Computed values

Formula	Symmetry	Functional	Remark	Result
Y$_5$CuTe$_4$ (yttrium copper telluride)	I4/m	HSE06 hybrid DFT	without scattering by electrons; metallic, and in good metals electrons carry most of the heat; the lattice part leaves out scattering by electrons, so may be too high	lattice thermal conductivity along a at 300 K by the Boltzmann equation in HSE06 5.76 W/(m K); lattice thermal conductivity along b at 300 K by the Boltzmann equation in HSE06 5.76 W/(m K); lattice thermal conductivity along c at 300 K by the Boltzmann equation in HSE06 9.92 W/(m K); mean lattice thermal conductivity with one isotope of each element at 300 K by the Boltzmann equation in HSE06 7.25 W/(m K); lattice thermal conductivity in its best direction at 300 K by the Boltzmann equation in HSE06 9.92 W/(m K)
BeSnP2	I-42d	HSE06 hybrid DFT	-	lattice thermal conductivity along a at 300 K by the Boltzmann equation in HSE06 39.36 W/(m K); lattice thermal conductivity along b at 300 K by the Boltzmann equation in HSE06 39.36 W/(m K); lattice thermal conductivity along c at 300 K by the Boltzmann equation in HSE06 35.73 W/(m K); free path beyond which half of the heat is carried at 300 K by the Boltzmann equation in HSE06 453.2 nm; mean lattice thermal conductivity with one isotope of each element at 300 K by the Boltzmann equation in HSE06 45.39 W/(m K); share of the heat-carrying phonons' scattering that is by four-phonon collisions at 300 K by the Boltzmann equation in HSE06 6.0 %
strontium tellurite	P2$_1$/c	HSE06 hybrid DFT	-	lattice thermal conductivity along a at 300 K by the Boltzmann equation in HSE06 1.25 W/(m K); lattice thermal conductivity along b at 300 K by the Boltzmann equation in HSE06 1.82 W/(m K); lattice thermal conductivity along c at 300 K by the Boltzmann equation in HSE06 1.64 W/(m K); free path beyond which half of the heat is carried at 300 K by the Boltzmann equation in HSE06 13.7 nm; mean lattice thermal conductivity with one isotope of each element at 300 K by the Boltzmann equation in HSE06 1.58 W/(m K); share of the heat-carrying phonons' scattering that is by four-phonon collisions at 300 K by the Boltzmann equation in HSE06 12.6 %
BeZnGe$_2$As$_4$	I-42m	HSE06 hybrid DFT	-	lattice thermal conductivity along a at 300 K by the Boltzmann equation in HSE06 32.39 W/(m K); lattice thermal conductivity along b at 300 K by the Boltzmann equation in HSE06 32.39 W/(m K); lattice thermal conductivity along c at 300 K by the Boltzmann equation in HSE06 24.58 W/(m K); free path beyond which half of the heat is carried at 300 K by the Boltzmann equation in HSE06 279.8 nm; mean lattice thermal conductivity with one isotope of each element at 300 K by the Boltzmann equation in HSE06 31.38 W/(m K); share of the heat-carrying phonons' scattering that is by four-phonon collisions at 300 K by the Boltzmann equation in HSE06 8.0 %